Computed values

With PBEsol on r2SCAN+rVV10 geometries, we obtain for a shorted parallel-plate capacitor made of (0001)-oriented WZ Al<sub>0.67</sub>Sc<sub>0.33</sub>N and (111)-oriented, titanium-terminated TiN electrodes (d = 8 cation planes, chain-ordered alloy, rock-salt TiN strained to the film, ideal abrupt interfaces, one domain, Nb for the metal of the first electrode plane at the top interface, polarized toward the top interface) (remark: not checked against measurements; the electrode is strained by up to 5.6%) an out-of-plane electric field E<sub>z</sub> inside the film (negative if antiparallel to P) of 5.0 MV/cm.

Calculations on the decomposition of SiHCl<sub>3</sub>* to SiHCl<sub>2</sub>* + Cl* over silicon-terminated tetragonal MoSi<sub>2</sub>(112) with preadsorbed iodine (5.6 atoms/nm²) (periodic surface cell of 1.24 square nanometres) with r2SCAN+rVV10//rev-vdW-DF2 (remark: the same calculation in rev-vdW-DF2 missed its lab check on clean surfaces' barriers; the barrier may be too high, as the path starts above the reactants' lowest state; the surface itself rearranges; the layer rearranges into a higher form than its reference, and a lower one may exist; the search may have missed a lower arrangement of the layer; it binds differently on the clean surface) yield a difference in gas-referenced transition-state energy between the covered and clean surfaces (covered − clean) of 1.27 eV.

With DD-PBE0 on HSE06 geometries, we obtain for a Cu atom occupying an Y lattice site (CuY) in cubic Y<sub>2</sub>O<sub>3</sub> (charge 0, spin 1, on the Y site with 6 O at a mean 2.28 Å, about S6 symmetry, nucleus: Cu with 6 O at 2.13 Å, part of the defect and with the most spin) (remark: not checked against measurements) a ⁶³Cu quadrupole coupling constant C<sub>Q</sub> of 8.01 MHz.

With LAK with a full core hole on r2SCAN geometries, we obtain for an O atom (neighbours Ga at 1.81 Å (which has 4 O), In at 2.14 Å (6 O), In at 2.21 Å (5 O); 3.12 Å from the defect) at an O vacancy (charge 0; the missing O was bonded to 1 In, 1 Ga and 2 Zn; nearest metals Ga at 1.7 Å, Zn at 2.0 Å, In at 2.4 Å, Zn at 2.5 Å and Ga at 3.2 Å) in amorphous indium gallium zinc oxide with an atomic ratio of In:Ga:Zn = 3:2:1 (remark: such values missed their lab check; a learned potential made the glass) a change in oxygen K-edge X-ray absorption onset energy from that of the same atom without the defect of -0.62 eV and a shift in the center of gravity of the O K-edge absorption relative to the same atom without the defect of 0.18 eV.